Q: What does harmonic transition-state theory on RPBE//rev-vdW-DF2 give for the reaction MoO(Cp)* → MoO* + (Cp)* on Mo(111)?
A: The log10(kf/s⁻¹) at 200 °C is 7.6, the log10(kf/s⁻¹) at 300 °C is 8.6, the log10(kf/s⁻¹) at 400 °C is 9.3 and the log10 of the backward rate constant in site⁻¹ s⁻¹ at 300 °C and unit coverages is 6.6.

Task: estimate the optB88-vdW//rev-vdW-DF2 result for the Hf(NH)Cl4 + H → Hf(NH)Cl3 + HCl reaction with all species adsorbed on Hf/N-terminated HfN(100) (remark: the same calculation in rev-vdW-DF2 missed its lab check; the program warned about an electronic state; only an estimate, as no saddle converged; a reactant or product has no intact minimum).
Answer: activation barrier from reactants adsorbed at infinite separation 2.87 eV

Q: What does r2SCAN give for wz-GaN with a cation-site Sc concentration of 50% ((0001) thin film under -2% biaxial strain, one quasirandom Ga24Sc24N48 supercell, monodomain state) (remark: not checked against measurements)?
A: The piezoelectric modulus e33 is 1.61 C/m2, the piezoelectric modulus e31 is -0.62 C/m2, the piezoelectric modulus e15 is -0.29 C/m2 and the e31,f piezoelectric coefficient of a substrate-clamped film is -1.62 C/m2.

Task: estimate the DD-PBE0 on HSE06 geometries result for a complex of an indium monovacancy and a hafnium-on-indium substitution in GaInO4Zn (P2/m) (Ga and Zn ordered in rows, charge -1, spin 1/2, on the In site with 6 O at a mean 2.19 Å and the In site with 6 O at a mean 2.19 Å, about C1 symmetry, nucleus: O with 1 Zn at 2.02 Å and 2 In at 2.23 Å, with the most spin).
Answer: isotropic ¹⁷O HFCC -50.3 MHz, ¹⁷O dipolar hyperfine coupling T (A∥ = a_iso + 2T) -133 MHz, CQ(¹⁷O) -14.6 MHz and atomic spin population (Voronoi partitioning) 0.927 electrons

Q: What does r2SCAN+rVV10//rev-vdW-DF2 give for the elementary step CH2NCH* → CH2NC* + H* on the N-terminated (10-11) surface of ε-phase TaN (remark: not checked against measurements)?
A: The ΔrE for separately adsorbed species is 0.31 eV.

Task: estimate the scalar-relativistic PBE0 result for the phosphorus–bismuth neutral-atom pair in isolation (lowest-lying state found, central collision (b = 0), energy in the centre-of-mass frame) (remark: not checked against measurements).
Answer: closest-approach distance at 300 eV 0.852 Å, closest-approach distance at 1000 eV 0.608 Å and closest-approach distance at 3000 eV 0.4222 Å

Q: What does RPBE//rev-vdW-DF2 give for Ru(C2H5)Cl(CO)3* on Al-terminated RuAl(100) (remark: the same calculation in rev-vdW-DF2 missed its lab check; some starts fell apart, so it may be short-lived)?
A: The E_form (ref. Ru(s), CH4(g), H2O(g), HCl(g), H2(g)) is 6.00 eV.

Q: What does HSE06-D3(BJ)//r2SCAN+rVV10 give for the etch step HBr(g) → Br (on 1 Sn) + H (on 1 O) (HBr splitting its H-Br bond, starting over Sn and O) on bare rutile SnO2(110) slab (1.29 nm² surface cell) (remark: not checked against measurements; sensitive to the slab's thickness)?
A: The reaction energy ΔEr (product relative to isolated reactants) is -2.70 eV.